Computed values

Compound & System & Method & Remark & Energy relative to its polar form at -2 V/nm [meV per 10-atom cell] & Energy relative to its polar form at -1 V/nm [meV per 10-atom cell] & Energy relative to its polar form at -0.4 V/nm [meV per 10-atom cell] & Energy relative to its polar form at 0 V/nm [meV per 10-atom cell] & Energy relative to its polar form at 0.4 V/nm [meV per 10-atom cell] & Energy relative to its polar form at 1 V/nm [meV per 10-atom cell] \\
\hline
a CuInP2S6-type monolayer of CuGaP2Se6 at the transition state of uniform reversal with its dipole like the polar form's & the polar form is taken with its dipole pointing up, in an applied vertical field D/ε0, positive upward, atoms held fixed & LDA & not checked against measurements & 17.52 & 19.78 & 21.18 & 22.13 & 23.09 & 24.57 \\